First-principles data

r²SCAN+rVV10 gives Ca<sub>4</sub>OCl<sub>6</sub> (#186) a volume of 21.7 Å³ per atom.